reduced-density amorphous InGaZnO<sub>4</sub> (ρ = 5.53 g cm⁻³), O atom (bonded to 1 In, 1 Ga and 1 Zn; 2.50 Å from the defect) at an O vacancy holding two H (charge +2; as one H on metal and a hydroxyl; the missing O was bonded to 1 In and 2 Ga; nearest metals Ga at 1.7 Å, In at 2.2 Å, Ga at 2.5 Å, Zn at 3.0 Å and Ga at 3.5 Å) by DFT (r2SCAN) (remark: not checked against measurements; a learned potential made the glass; without the cell's charged background, about 0.2 eV higher per unit of positive charge; with the core hole its sign may differ) => O 1s binding energy shift without final-state effects, relative to the O average in the defect-free film 0.27 eV, O 1s binding energy shift in the initial-state approximation, relative to the same atom without the defect 0.76 eV
amorphous SiO2 with 4.1 Si-CH3 per nm², C atom (in a molecule with no bond to the surface; bonded to N and 2 C; C-N 1.36 Å, C-C 1.39 to 1.41 Å) of intact adsorbed benzotriazole, coverage 0.69 per nm² by PBEsol ΔSCF on r2SCAN+rVV10 geometries (remark: not checked against measurements; one small patch, and a learned potential made the glass) => core-level C 1s binding-energy shift (relative to C bonded to N and 2 C in gaseous benzotriazole, 1.36, 1.39 and 1.41 Å from its heavy neighbours) -1.37 eV